DFT results

Task: estimate the HISS result for one N atom replacing one O atom in amorphous In-Ga-Zn oxide (In:Ga:Zn atomic ratio 2:1:3) (O site with d(O–Zn) = 1.89 Å and d(O–In) = 2.05, 2.12 Å in the defect-free cell, ε_F at CBM, μ = ½E(N₂) and ½E(O₂)) (remark: a learned potential made the glass; not checked against measurements, and a related check on crystals missed; a single hole may be bound too weakly; one site in one model).
Answer: formation energy in charge state 0 4.67 eV

Q: What does r²SCAN give for an O atom (bonded to 1 In and 3 Zn; 3.05 Å from the defect) at interstitial H (charge +1; as a hydroxyl; nearest metals Zn at 2.4 Å, Zn at 2.6 Å, In at 2.7 Å, In at 2.9 Å and Zn at 3.0 Å) in amorphous multicomponent oxide with In, Ga and Zn cations in a mole ratio of 5:1:6 (remark: such values missed their lab check; a learned potential made the glass; the sign means little, as η is near 1)?
A: The ¹⁷O quadrupole coupling C_Q (eQV_zz/h) is -1.48 MHz and the η (EFG) is 0.94.

Q: What does HSE06+rVV10 on r2SCAN+rVV10 geometries give for Sb (single atom) / free-standing 1L h-BN with tetravacancy (1 B + 3 adjacent atoms missing) (landing site, 68 atoms in the sheet supercell)?
A: The energy of the highest occupied state referenced to the atom-side vacuum level is -5.20 eV and the LUMO level, with the atom-side vacuum level as zero is -3.31 eV.

Task: estimate the optB88-vdW//r2SCAN+rVV10 result for the reaction SiH2I2 → SiHI2* + H* on clean (111) surface of copper (supercell area of 0.88 nm²) (remark: r2SCAN+rVV10 missed its lab check on barriers).
Answer: apparent activation energy relative to the separated reactants -0.65 eV

Task: estimate the RPBE-D3//r2SCAN+rVV10 result for Ga(NMe2)3 adsorbed on hydroxylated bixbyite In2O3(111), with 3.4 bridging OH per nm² (coverage 0.56 per nm², intact) (remark: not checked against measurements; counts from the monomer, though the vapour can be largely dimers; a bond of the surface opens).
Answer: adsorption energy E_ads (negative = exothermic) -2.11 eV

Task: estimate the rev-vdW-DF2 result for SiCl2 adsorbed on bare NiSi(010), in the setting Pnma, whose b is the shortest axis (coverage 0.89 per nm², intact) (remark: not checked against measurements; may include a relaxation of the slab itself; the thin slab distorts; the surface is metastable, as it has a lower form; at best metastable, as a reacted form is lower in r2SCAN+rVV10).
Answer: adsorption energy E_ads (negative = exothermic) -2.71 eV

Task: estimate the r2SCAN+rVV10//rev-vdW-DF2 result for SiCl₂OH surface species on a Mo₃Si(110) slab with silicon termination (remark: the same calculation in rev-vdW-DF2 missed its lab check).
Answer: ΔE_form (ref. H₂O(g), SiH₄(g), HCl(g), H₂(g)) -3.79 eV

Q: What does LAK on r2SCAN geometries give for an O atom (bonded to 3 In; 1.68 Å from the defect) at an O vacancy holding two H (charge +2; as one H on metal and a hydroxyl; the missing O was bonded to 1 In and 2 Ga; nearest metals In at 1.8 Å, Ga at 1.8 Å, Ga at 2.7 Å, Ga at 2.9 Å and Ga at 3.5 Å) in amorphous In-Ga oxide (In:Ga = 3:1) (remark: such values missed their lab check; a learned potential made the glass)?
A: The ¹⁷O quadrupole coupling C_Q (eQV_zz/h) is 4.36 MHz.

Task: estimate the HSE result for V_O in ordered Hf₀.₅Zr₀.₅O₂ (space group Pc) (ordered alloy, lowest-energy configuration for each charge state) (remark: its two charges lie on unlike sites or axes; not checked against measurements).
Answer: (+/0) donor level above the valence band 3.86 eV, pressure derivative of the (+1/0) level position above the valence-band maximum -6 meV/GPa and pressure dependence of the (+1/0) level depth below E_C, d(E_C − E_T)/dP 17 meV/GPa

Task: estimate the PBEsol + Landauer transport result for the fcc Cu(111) / W-terminated W5Si3-type W5Si3(110) junction (bottom-to-top order, commensurate at 12:2 surface unit cells, ≤1.8% strain, close-packed directions aligned) (remark: the same calculation in r2SCAN missed its lab check on sharp joins of pure metals; an idealized interface; may not be converged; a lower structure may exist).
Answer: specific resistance (resistance × area) 2.56 fΩ m², electron reflection coefficient R (mean), bottom Cu side incidence 77.4 %, average reflection probability of electrons arriving from the overlying W₅Si₃ 51.2 % and G/A (Landauer) 0.2515 ×10¹⁵ S/m²

Q: What does r2SCAN+rVV10//rev-vdW-DF2 give for CH3O adsorbed on Si-terminated C54-TiSi2(111) (remark: the same calculation in rev-vdW-DF2 missed its lab check)?
A: The formation energy referenced to gas-phase CH₄, H₂O and H₂ is 0.17 eV.

Task: estimate the r2SCAN+rVV10 result for O2 adsorbed on bare RuO2(110) (coverage 0.85 per nm², intact) (remark: the slab's magnetism is unchecked; the slab's magnetism is probably much exaggerated).
Answer: total Bader charge summed over the adsorbate atoms, net of nuclear charge -0.51 e, change in surface work function due to the adsorbate 0.37 eV and magnitude of the net Hirshfeld spin moment on the adsorbate 0.62 Bohr magnetons

Q: What does r²SCAN give for an O atom (bonded to 2 Ga and 2 Zn; 3.36 Å from the defect) at interstitial H (charge -1; as H on metal; nearest metals In at 1.9 Å, In at 2.0 Å, Zn at 2.8 Å, In at 2.9 Å and Ga at 3.2 Å) in amorphous multicomponent oxide with In, Ga and Zn cations in a mole ratio of 1:4:1 (remark: such values missed their lab check; a learned potential made the glass; usually not the lowest form at this charge)?
A: The ¹⁷O quadrupole coupling C_Q (eQV_zz/h) is -2.18 MHz and the η (EFG) is 0.39.

Q: What does PBEsol ΔSCF on r2SCAN geometries give for the Nᵢ-Nᵢ associate in monoclinic HfO₂ (space group P2₁/c) (charge 0, atom: Hf with 7 O at 2.09 to 2.26 Å and 2 N at 2.26 to 2.72 Å, 2.3 Å from the defect) (remark: such values missed their lab check, which had only other elements; the frozen core may make Hf's shifts 10 to 20% too large)?
A: The ΔBE(Hf 4f) vs. defect-free bulk is 0.28 eV.

Task: estimate the r²SCAN result for CoSi2 (space group Fm-3m) (fluorite-type structure, in biaxial tension in (100), equal strains in the plane, free along its normal) (remark: not checked against measurements; in r2SCAN an instability sets in before the peak).
Answer: biaxial σ_ideal (true stress, first peak) 32.4 GPa, biaxial engineering strain at peak stress 24 % and ratio of theoretical strength to biaxial modulus (σ_th/M) 0.141

Task: estimate the transition-state theory on r2SCAN+rVV10 result for the reaction Mo(PhEt)2 → Mo(PhEt)* + PhEt* (Mo(PhEt)2 = bis(ethylbenzene)molybdenum) at a full inhibitor layer of aniline (bound by aniline → C6H6N* + ½ H2; 4.5 per nm²), less one molecule per cell, on clean (100) surface of TiN (lateral cell area 1.78 nm², under 10 Pa of gas) (remark: not checked against measurements; a structure isn't fully relaxed; from a constrained structure, not a true saddle; the final products' energy is unknown; with estimated vibrations).
Answer: log10 of net reaction events per site per second at 150 °C, disregarding competing reactions -54.7, log10 of net reaction events per site per second at 250 °C, disregarding competing reactions -44.6 and log10 of net reaction events per site per second at 350 °C, disregarding competing reactions -37.7

Q: What does HSE give for C on Al's site next to a vacancy of Al in α-Al2O3 (space group R-3c) (charge +1, spin 3/2, about C1 symmetry, nucleus: Al with 6 O at 1.83 to 1.98 Å, 1.87 Å from the atom with the most spin) (remark: a state with opposed spins is lower; the ground state is unsure; the isotropic part lacks core polarization)?
A: The smallest-magnitude principal component of A(²⁷Al) is -8.11 MHz, the intermediate-magnitude principal value of the ²⁷Al hyperfine tensor is -9.01 MHz and the largest-magnitude principal value of the ²⁷Al hyperfine tensor is -9.46 MHz.

Q: What does r²SCAN give for an O atom (of a hydroxyl; neighbours Zn at 1.99 Å (which has 4 O), Zn at 2.03 Å (4 O), Zn at 2.09 Å (4 O); H at 0.967 Å; 0.97 Å from the defect) at interstitial H (charge +1; as a hydroxyl; nearest metals Zn at 2.5 Å, Zn at 2.5 Å, Zn at 2.5 Å, Ga at 3.2 Å and Ga at 3.2 Å) in amorphous multicomponent oxide with In, Ga and Zn cations in a mole ratio of 1:2:1 (remark: not checked against measurements; a learned potential made the glass; without the cell's charged background, about 0.2 eV higher per unit of positive charge; with the core hole its sign may differ)?
A: The O 1s BE shift (initial state only) vs. mean O BE of the defect-free film is 0.92 eV and the O 1s binding energy shift in the initial-state approximation, relative to the same atom without the defect is 1.32 eV.

Task: estimate the r²SCAN result for amorphous indium gallium zinc oxide (In:Ga:Zn = 3:2:1 in atomic ratio) with interstitial oxygen (at a site where it rests at charge 0 as a peroxide ion, with O bonded to Zn at 2.10 Å, In at 2.13 Å, In at 2.37 Å, and O bonded to Ga at 2.08 Å, In at 2.27 Å, In at 2.58 Å, Fermi level at the conduction band minimum, against ½O2) (remark: a learned potential made the glass; not checked against measurements, and a related check on crystals missed; one site in one model).
Answer: formation energy in charge state 0 0.76 eV and formation energy in charge state -2 -0.34 eV

Task: estimate the ωB97M-V//ωB97X-D3(BJ) result for the gas-phase dissociation TiCl3(NHMe)⁻ → TiCl2(NHMe) + Cl⁻ (remark: not checked against measurements; unsure, as CCSD(T) disagrees).
Answer: reaction energy for dissociation at 0 K 2.67 eV

Q: What does r2SCAN+rVV10 give for Ta on W's site in free-standing monolayer 2H-WSe2 (remark: depends on the cell's size; not checked against measurements)?
A: The charge-neutral formation energy with respect to bcc tantalum and bcc tungsten is -0.75 eV.

Task: estimate the rev-vdW-DF2 result for the reaction CH2CCHCH* → CHCHCCH* + H* on Rh(111) (remark: not checked against measurements).
Answer: energy change of the surface reaction, each species adsorbed on its own -0.06 eV

Task: estimate the ωB97X-D3(BJ) result for gaseous Al(OEt)3⁺ (doublet, cation of: triethoxoaluminium).
Answer: min. Al-O distance (centre to ligand) 1.627 Å, longest centre–ligand distance r_max(Al–O) 1.853 Å, minimum bond angle θ(O–Al–O) 105 degrees and widest O–Al–O angle 144 degrees

Task: estimate the rev-vdW-DF2 result for *CHCHCHCHC + *O → *CCHCHCHC + *OH on Ru(101̄1).
Answer: d(C–H) at the transition state for the bond being cleaved 1.43 Å, H-O bond length in the transition state (forming bond) 1.36 Å, absolute value of the transition-state imaginary frequency, frozen slab 1536 cm⁻¹, net atomic Bader charges summed over the adsorbate in the transition state -1.73 e and ZPE difference between transition state and initial state -0.11 eV